Compound	Symmetry	System	Functional	Remark	Result
hexagonal gallium nitride	-	Be_Ga-Fe_Ga, charge 0, spin 3, about C1 symmetry, nucleus: N with 3 Ga at 1.94 Å, 3.83 Å from the atom with the most spin	DFT-HSE06	a state with opposed spins is lower; not HSE06's ground state	principal ¹⁴N hyperfine value (smallest in size) -1.01 MHz; principal ¹⁴N hyperfine value (middle in size) -1.17 MHz; principal ¹⁴N hyperfine value (largest in size) 17.3 MHz; core-polarization part of the isotropic ¹⁴N hyperfine coupling -6.25 MHz
HfZrO4 (HZO)	Pc	F_O-Si_Hf, polar orthorhombic phase, Hf and Zr in alternate (001) planes, charge 0, spin 1/2, on the O site with 2 Hf and 1 Zr at a mean 2.11 Å, about C1 symmetry, nucleus: O with 1 Si at 1.68 Å, 1 Hf at 2.17 Å and 1 Zr at 2.37 Å, 1.68 Å from the atom with the most spin	DD-PBE0 on HSE06 geometries	this charge is never the stable one	isotropic ¹⁷O hyperfine coupling a -77.6 MHz; axial ¹⁷O hyperfine coupling b (A∥ = a + 2b) -10.9 MHz; quadrupole coupling eQVzz/h of ¹⁷O -3.77 MHz; net spin on the atom (in its Voronoi cell) 0.070 electrons
hydroxylated monoclinic ZrO2(-111), with 4.5 bridging OH per nm²	-	C atom (bonded to 3 H and N; the higher in binding energy of 2 such) of intact adsorbed 1,3-dimethylimidazol-2-ylidene, coverage 0.75 per nm²	PBEsol ΔSCF on r²SCAN+rVV10 geometries	not checked against measurements; a bond of the surface opens	core-level C 1s binding-energy shift (relative to C bonded to 3 H and N in gaseous IMe) -0.39 eV
zinc-blende indium phosphide	F-43m	C_P-Se_P, lowest-energy configuration for each charge state	DFT-r2SCAN	-	lowest principal value of the elastic dipole (positive if it expands the crystal) (charge 0) -6.6 eV; middle principal value of the elastic dipole (positive if it expands the crystal) (charge 0) -6.5 eV; highest principal value of the elastic dipole (positive if it expands the crystal) (charge 0) -5.6 eV
Ge(OH)3–OGe(OH)3 + H3O⁺(aq) (Ge–O acid hydrolysis, GeO2 cluster model)	-	no extra explicit H2O, [etchant] = 1 M, associative mechanism	LC-ωPBE-D3(BJ)/SMD//B3LYP-D4	this method missed its lab check; with so few waters the barrier may be far off	Gibbs energy barrier at 25 °C (largest rise from the reactants or any minimum reached first) 65.2 kJ/mol; log10 of the Eyring rate per bond in s⁻¹ (25 °C, 1 mol/L of etchant) 1.4
amorphous ternary oxide containing indium and zinc in a mole ratio of 2 to 1	-	O atom (bonded to 2 In and 2 Zn; 3.77 Å from the defect) at an O vacancy holding two H (charge +2; as one H on metal and a hydroxyl; the missing O was bonded to 3 In and 1 Zn; nearest metals In at 2.1 Å, In at 2.1 Å, In at 2.6 Å, Zn at 2.9 Å and In at 3.2 Å)	DFT-r2SCAN	not checked against measurements; a learned potential made the glass; without the cell's charged background, about 0.2 eV higher per unit of positive charge; with the core hole its sign may differ	initial-state O 1s binding-energy shift (relative to its element's mean in the defect-free film) 0.22 eV; initial-state O 1s binding-energy shift (relative to the same atom without the defect) 0.30 eV
InGaZnO4	P2/m	Au on Ga's site, Ga and Zn ordered in rows, charge -1, spin 1/2, about Cs symmetry, nucleus: O with 1 Ga at 1.82 Å, 2 Zn at 1.92 to 2.12 Å and 1 Au at 2.26 Å, 2.26 Å from the atom with the most spin, mean of 2 alike	r²SCAN on HSE06 geometries	-	quadrupole coupling eQVzz/h of ¹⁷O 3.20 MHz; net spin on the atom (in its Voronoi cell) 0.104 electrons
(110) MgF2 surface	-	reaction Mg* + 2 F* + 2 iPrOH(g) → Mg vacancy + Mg(OiPr)2(g) + 2 HF(g) at a top Mg atom (originally bonded to 5 F), surface unit cell of 1.58 nm²	HSE06-D3(BJ)//r²SCAN+rVV10	r2SCAN+rVV10 missed its lab check on which materials etch	overall reaction energy per atom removed 7.22 eV
reaction Co(iPr-amd)2* → Co(CH3CH(CH3)NC(CH3)NC(CH3)CH3)(iPr-amd)* + H* on Co/Si-terminated CoSi(100) precovered with 3.8 I per nm²	-	1.56 nm² cell, iPr-amd: N,N'-diisopropylacetamidinate	harmonic transition-state theory on optB88-vdW//rev-vdW-DF2	the same calculation in rev-vdW-DF2 missed its lab check on clean surfaces' barriers; the program warned about an electronic state; the search may have missed a lower arrangement of the layer; any barrier to entering the layer is left out; may be too fast, as any rise to the separated fragments isn't counted	log10 of the reaction probability per collision from the gas (300 °C, if the layer doesn't block it) 0.0
hafnon (hafnium silicate)	-	Sb_Hf center, μ_tot(q = -3) = 0 μB, μ_tot(q = -4) = 1 μB	DFT-HSE06	one charge is never the lowest (negative U)	transition level above valence band (-3/-4) 6.71 eV; transition level below conduction band (-3/-4) 0.53 eV
intermediate INT1 of aqueous-phase Si–N bond scission by HF2⁻ in the Si3N4 model cluster SiF3-N(SiH3)2	-	6 further explicit waters, etchant at 1 mol/L, associative path; at this point: adduct	B3LYP-D4/C-PCM	-	Si-N distance (bond to the leaving group) 1.731 Å
ScAl	Pm-3m	Ta migration by the vacancy mechanism, on Sc's site, paired with a vacancy of Sc	RPBE on r²SCAN geometries	not checked against measurements	solute-vacancy binding energy (positive if they attract) 0.20 eV
beta-Ga2O3	C2/m	Cl on O's site next to Li on Ga's site, charge +1, spin 1, on the Ga site with 4 O at a mean 1.84 Å and the O site with 3 Ga at a mean 1.91 Å, about Cs symmetry, nucleus: Ga with 4 O at 1.81 to 1.86 Å, 3.26 Å from the atom with the most spin	r²SCAN on HSE06 geometries	-	quadrupole coupling eQVzz/h of ⁶⁹Ga -22.7 MHz; net spin on the atom (in its Voronoi cell) -0.004 electrons
O vacancy near the interface of amorphous Al2O3 on monolayer MoS2	-	site with bonds to 3 Al in the amorphous Al2O3 layer, 6.3 Å from interface 2, EF at the top of the monolayer MoS2 valence band, with respect to O2 molecules	HSE06+D3(BJ)	one site in one model; includes a wider rearrangement of the stack; not converged with the cell's size; a lower structure may be missing; not checked against measurements	formation energy (charge +2) -1.09 eV
reaction Rh(acac)(cod)* + O* → Rh(acac)* + cyclo[CH(O)CH2CH2CHCHCH2CH2CH]* on Rh(111) precovered with 5.1 O per nm²	-	1.57 nm² cell, acac: acetylacetonate, cod: 1,5-cyclooctadiene	harmonic transition-state theory on RPBE//rev-vdW-DF2	the barrier may be far too high, as the path may not begin at the reactant's lowest pose; the path may rise further; only an estimate, as no saddle converged; may be too fast, as any rise to the separated fragments isn't counted	log10 of the forward rate constant in s⁻¹ (200 °C, per site at unit coverages) -20.3; log10 of the forward rate constant in s⁻¹ (300 °C, per site at unit coverages) -14.5; log10 of the forward rate constant in s⁻¹ (400 °C, per site at unit coverages) -10.4
F-decorated O vacancy near the interface of amorphous Al2O3 on amorphous SiO2	-	in the amorphous Al2O3, 1.2 Å away from interface 2	DFT-r2SCAN	one site in one model; a lower structure may be missing; not checked against measurements	passivation reaction energy (negative if exothermic) exchanging atoms with F2 molecules (Fermi level at mid-gap of amorphous Al2O3) -4.89 eV; passivation reaction energy (negative if exothermic) from HF, releasing 1/2 H2 (Fermi level at mid-gap of amorphous Al2O3) -2.07 eV
(La, F)-codoped Hf0.5Zr0.5O2 in the antipolar Pbca structure (3.12% cation and 1.56% anion substitution, respectively)	-	zero external stress, random alloy modelled by one Zr16Hf15LaO63F SQS	HSE06 on r²SCAN+rVV10 geometries	not checked against measurements	highest filled level relative to the polar Pca21 phase's (aligned at the anions) -0.03 eV; lowest empty level relative to the polar Pca21 phase's (aligned at the anions) -0.18 eV
single scandium adatom on suspended monolayer PtS2 (1T polytype) without defects	-	-	r²SCAN+rVV10	this method missed its lab check; at its deepest site the atom has taken the place of one Pt, which it pushed off	binding energy (at its deepest site, against the free atom, positive if bound) 6.11 eV; energy relative to bulk Sc (at its deepest site) -1.92 eV
Si(100)-(2×1):Cl with one Cl on each dimer atom	-	etch step (*O)(*Si)(*SiCl)SiCl + Cl(g) → (*O)(*SiCl)SiCl2 + *Si• (Cl• breaking the Si-Si back bond; O inserted in one of its back bonds), surface unit cell of 1.18 nm²	r²SCAN+rVV10	without the halogen atom's spin-orbit coupling	zero-point correction to the adsorption energy before reaction 0.01 eV; zero-point correction to the reaction energy (from the separated reactants to the product) 0.03 eV
non-crystalline In–Ga–Zn oxide with [In]:[Ga]:[Zn] = 2:1:2	-	O atom (neighbours Ga at 1.95 Å (which has 5 O), Zn at 1.96 Å (4 O), Zn at 2.00 Å (4 O), In at 2.10 Å (4 O)), pristine structure from quench run 7	DFT-r2SCAN	not checked against measurements; a learned potential made the glass	initial-state O 1s binding-energy shift (relative to its element's mean in the defect-free film) 0.48 eV
CH3C(CH2)OH_ads on platinum (111)	-	-	r²SCAN+rVV10//rev-vdW-DF2	the same calculation in rev-vdW-DF2 missed its lab check	adsorption energy (negative if bound) -1.82 eV; formation energy (against CH4(g), H2O(g) and H2(g)) 1.91 eV
transition state of the gas-phase oxidative addition Rh(C2H4)Cp + HF → RhH(C2H4)CpF	-	reaction path with 2S+1 = 1	ωB97X-D3(BJ)	-	F-H distance (breaking bond) 1.35 Å; F-H Mayer bond order (breaking bond) 0.32; Rh-F distance (forming bond) 2.10 Å; Rh-F Mayer bond order (forming bond) 0.36; Rh-H distance (forming bond) 1.58 Å; Rh-H Mayer bond order (forming bond) 0.58
silicon cluster Si(SiH3)F2-SiH3, first transition state of aqueous Si-Si bond oxidation by HO2⁻	-	2 further explicit waters, etchant at 1 mol/L, multistep oxidation; at this point: Si-O forms	B3LYP-D4/C-PCM	-	Si-Si distance (bond to the leaving group) 2.369 Å; magnitude of the imaginary frequency 62 cm-1; Si-O distance (forming bond) 2.530 Å; angle between the forming bond and the bond to the leaving group 178 degrees
S at the coincidence interface of Cu(111) with two sheets of 2H-MoS2	-	one solute atom per 1.04 nm², matched at 19:12 surface cells, rotated by 6.6°, MoS2 strained by -0.2% and -0.2%	r²SCAN+rVV10	not checked against measurements; an idealized interface, with no sites tried inside the MoS2	free-surface segregation energy from a substitutional site in bulk Cu (negative if bound) (solute on the Cu fracture surface) -2.21 eV
monoclinic hafnia	P2_1/c	W_Hf-v_Hf, μ_tot(q = +2) = 2 μB, μ_tot(q = +1) = 1 μB	DFT-r2SCAN	the same atoms are lower as another defect; the pair isn't bound at some charges; this method missed its lab check	transition level above valence band (+2/+1) 0.17 eV; transition level below conduction band (+2/+1) 4.41 eV
NaCl (sodium chloride)	Fm-3m	under uniaxial tension along [110], all other stress components relaxed	DFT-r2SCAN	-	volume change (at 15% tensile strain) 8.1 %; volume change (at 17.5% tensile strain) 9.5 %; volume change (at 18.1% tensile strain) 10.0 %; volume change (at 18.8% tensile strain) 10.4 %; volume change (at 20% tensile strain) 11.3 %
zero-bias MIM junction of FE HfO2(111) (Pca2_1) with Ru(0001) on both sides	-	6 cation planes thick, hcp Ru strained to fit the film, abrupt single-domain model, polarization counted from cubic fluorite, with 1 O added for each outermost cation at its top interface	RPBE on r²SCAN+rVV10 geometries	not checked against measurements; such voltages were far off in lab checks, mostly with the wrong sign	built-in voltage (top electron barrier minus bottom, at zero displacement field) 0.66 V
low-density amorphous SiO2	-	reaction Si-O + H2 → Si-H + H-O of one molecule with one Si-O bond, at a typical Si–O–Si linkage of 146°, breaking bond 1.61 Å, target Si bonded to 4 O, leaving O to 2 Si	r²SCAN+rVV10	the glass is a bond-switching model	zero-point correction to the energy of the molecule beside the bond before it reacts (relative to the free gas and the empty glass) 0.08 eV
clean (110)-oriented GaAs surface	-	C atom (bonded to H and 2 C; one of 3 alike) of intact adsorbed pyridine, surface concentration Γ = 0.74 nm⁻²	PBEsol ΔSCF on r²SCAN+rVV10 geometries	not checked against measurements; less sure, as electrons probably drifted into a level that the hole pulls down	core-level C 1s binding-energy shift (relative to C bonded to H and 2 C in gaseous pyridine, a mean over 3 such atoms) -0.55 eV
non-crystalline In–Ga–Zn oxide with [In]:[Ga]:[Zn] = 2:3:1	-	O atom (bonded to 3 Ga; 2.61 Å from the defect) at an O vacancy with one H 2.0 Å away (charge -1; as H on metal; the missing O was bonded to 1 In and 2 Ga; the metals nearest to the vacant site are In at 1.5 Å, Ga at 2.0 Å, Ga at 2.6 Å, Zn at 3.3 Å and Ga at 3.4 Å)	DFT-r2SCAN	such values missed their lab check; a learned potential made the glass; it may ionize in a larger cell; metals trap two of the electrons, and in HSE06 such forms are almost never as stable as charge +1	quadrupole coupling C_Q of ¹⁷O 4.74 MHz; field-gradient asymmetry η 0.50
polar o-phase (Pca21) Hf0.5Zr0.5O2 (001) layer between two grounded Rh (001) contacts	-	8-cation-layer film, cation-ordered, fcc Rh electrodes strained to the film's lattice, monodomain, sharp interfaces, polarization referenced to the cubic fluorite phase	TASK on r²SCAN+rVV10 geometries	not checked against measurements; the electrode is strained by up to 6.2%; an electrode reconstructed	out-of-plane electric field in the film (negative if it opposes the polarization) 4.1 MV/cm
AlN (P63mc) with C on 6.25% of the Al sites (3.0×10²¹ cm⁻³)	-	periodic array of neutral dopants, at the undoped r2SCAN lattice, site symmetry m, no spin-orbit coupling	LAK on r²SCAN geometries	not checked against measurements	theoretical mean energy of the minority-spin impurity band in the gap (above the valence band edge) 0.70 eV; theoretical bottom of the minority-spin impurity band in the gap (above the valence band edge) 0.40 eV; theoretical top of the minority-spin impurity band in the gap (above the valence band edge) 0.85 eV; filling of the minority-spin impurity band in the gap 100 %; share on C of the minority-spin impurity band in the gap 2 %; share on C's neighbors of the minority-spin impurity band in the gap 71 %